Simulation summary

With r2SCAN + SOC, we obtain for C15H10KNO5 (P21) a valence spin splitting of 1 meV and a conduction spin splitting of 0.00 meV.
With r2SCAN + SOC, we obtain for post-titanite CaGe2O5 a valence spin splitting of 0.00 meV, a valence spin splitting coefficient α of 0.00 eV Å, a conduction spin splitting of 0.00 meV and a conduction spin splitting coefficient α of 0.00 eV Å.